At the r2SCAN level, Sc8InSe6S6 [C2/m] shows a compression modulus of 49 GPa.

According to r2SCAN, the (2 0 1) surface plane of W₃₅C₃₇ [Cm, #8] has a specific surface energy of 3.58 J/m2.

At the r2SCAN level, Sm₆Ge₂RuS₁₄ [P3, #143] shows a volume of 21.9 A^3/atom.

At the r2SCAN level, the (1 0 1) surface plane of Pt₅Sb₃ [Pbam, #55] (remark: perhaps lowered by a distortion) shows a specific surface energy of 0.59 J/m2.

At the r2SCAN level, Sr₂AgO₃ [Immm, #71] shows a calculated VBM–CBM gap of 0.00 eV.

According to r2SCAN, Sc₂Hf₄Ta₂C₇ [C2/m, #12] has a ρ of 10.61 g cm⁻³, an energy relative to the most stable decomposition products of 66 meV/atom, a crystal binding energy relative to isolated atoms of 7.72 eV/atom and an electronic density of states at the Fermi level N(E_F) of 0.27 per eV per atom.

According to r2SCAN+rVV10, Ba₂BiInSeS₄ [Cmc2₁, #36] has a volume of 27.8 A^3/atom.

At the r2SCAN+D4 level, GeSi4As [R-3m] shows a shear modulus of 39 GPa and a Young's modulus of elasticity of 94 GPa.

According to r2SCAN+rVV10, BeS₂O₇ [P-42₁m, #113] has a ρ of 2.64 g cm⁻³, an energy relative to the most stable decomposition products of 50 meV/atom and a crystal binding energy relative to isolated atoms of 4.62 eV/atom.

At the r2SCAN level, kyanite (Al₂SiO₅) [P-1, #2] shows a ρ of 3.67 g cm⁻³, an energy relative to the most stable decomposition products of -6 meV/atom and a crystal binding energy relative to isolated atoms of 6.45 eV/atom. When it is measured, the density is 3.67 g/cm³ (kyanite, Cr-bearing).

According to r2SCAN, TaNb₂O₃ [P4/mmm, #123] has a compression modulus of 268 GPa.

According to r2SCAN, the (10-10) surface plane of BeAl₂C₂ [P-3m1, #164] has a specific surface energy of 1.72 J/m2.

At the r2SCAN level, Nb3Cr3N [Fd-3m] shows a ρ of 7.92 g cm⁻³, an energy relative to the most stable decomposition products of 107 meV/atom, a crystal binding energy relative to isolated atoms of 5.28 eV/atom and an electronic density of states at the Fermi level N(E_F) of 0.69 per eV per atom.

At the r2SCAN+rVV10 level, BaCaGaSbO₆ [R3, #146] shows a volume of 12.3 A^3/atom.

At the r2SCAN level, Li₂ScO₂F [P-3m1, #164] shows a compression modulus of 99 GPa.

According to r2SCAN, Sm₁₈Si₄As₁₇ [P-3m1, #164] has a heat of formation of -1.60 eV/atom.

At the r2SCAN+rVV10 level, Ba2Ge3Si [Pnma] shows a ρ of 4.85 g cm⁻³, an energy relative to the most stable decomposition products of 6 meV/atom and a crystal binding energy relative to isolated atoms of 4.17 eV/atom.

At the r2SCAN+rVV10 level, Na₂LiSb [F-43m, #216] shows a ρ of 3.20 g cm⁻³, an energy relative to the most stable decomposition products of 34 meV/atom and a crystal binding energy relative to isolated atoms of 2.26 eV/atom.

According to r2SCAN+rVV10, Ag(BF₄)F₂ [C2/m, #12] has a net magnetic moment μ of 0.00 μ_B/atom.

According to r2SCAN, the (131) surface of LaSnGe [Cmcm] has a work function of 3.43 eV.

At the r2SCAN+rVV10 level, ordered K₁.₅Na₀.₅SnS₃ [C2/m, #12] shows a ρ of 3.30 g cm⁻³, an energy relative to the most stable decomposition products of 10 meV/atom and a crystal binding energy relative to isolated atoms of 3.51 eV/atom.

According to a search for surface states (r2SCAN), CdGeN₂ (cadmium germanium nitride) [I-42d, #122] (remark: may differ on a face or cut of like energy) has a calculated energy range of the band gap covered by surface states of 0.16 eV, a calculated extent of occupied surface states into the band gap of 0.16 eV and a calculated extent of unoccupied surface states into the band gap of 0.00 eV.

At the r2SCAN+rVV10 level, the (0001) surface of CsScSe2 [P63/mmc] (remark: may be polar) shows a specific surface energy of 1.30 J/m2.

At the r2SCAN level, Zr8ZnAl5 [Cmmm] shows a volume of 19.6 A^3/atom.

At the G0W0 with spin-orbit coupling level, Ga2Ge2AsTe [P-3m1] shows a calculated VBM–CBM gap of 0.68 eV.

According to r2SCAN, V₉W₃Au₆C₈ [P31m, #157] has a net magnetic moment μ of 0.00 μ_B/atom.

According to HSE06, Ac₄PoTe₅ [Pmc2₁, #26] has a calculated minimum direct band gap of 0.91 eV and a calculated E_g (with SOC) of 0.58 eV.

At the RPBE level, the (001) surface of Rh2TiGa [C2/m] shows a DFT-RPBE CO adsorption energy of -1.10 eV.

At the r2SCAN level, Mg₃Ti₄GeO₁₂ [R-3, #148] shows a shear modulus of 35 GPa and a Young's modulus of elasticity of 87 GPa.

At the r2SCAN level, RbSc₄Zr₃N₈ [C2/m, #12] shows a compression modulus of 180 GPa.

At the HSE06 level, LaInN₂ [Pna2₁, #33] shows a calculated VBM–CBM gap of 2.34 eV.

According to r2SCAN, the (001) surface of Zr4Sb2O [I4/mmm] (slab: large) has an E_ads(H) from r2SCAN of -0.11 eV.